Sr2AuSb (Fm-3m, no. 225); sX-LDA; calculated band gap 0.7 eV
Cs3SbS3 (R3m); DFT-HSE06; calculated band gap 3.4 eV
IrNi (Pm-3m), on the lattice of IrAl; DFT-PBEsol; density of states within about 0.2 eV of the Fermi energy 1.408 states/eV per atom; mean Fermi speed 3.509 10⁵ m/s; highest spin magnetic moment among all atomic sites 0.000 Bohr magnetons
MgIr2Sn2 (P-3m1), -0.75% biaxial strain in the (11-20) plane; PET-OMat-S (machine-learned potential); wavenumber of the lowest-lying optical phonon at the Brillouin zone centre (negative if imaginary) 72.58 cm-1
SnGe2N4 (Imma, no. 74), biaxially strained by +1% in the (010) plane; DFT-PBEsol; energy relative to the unstrained structure 3.264 meV/atom; mean in-plane stress (negative in compression) 4.670 GPa
beta-Ag2CdI4 (I-42m, no. 121), biaxially strained by +2.4% in the (100) plane; DFT-HSE06; wavenumber of the lowest-lying optical phonon at the Brillouin zone centre (negative if imaginary) 28.59 cm-1
NbPt2 (Immm, no. 71), [100], [001] shear strain component = +4.5%; DFT-HSE06; calculated band gap 0.0 eV
Cs2CaMnBr6 (P-3m1); DFT-HSE06; highest spin magnetic moment among all atomic sites 4.666 Bohr magnetons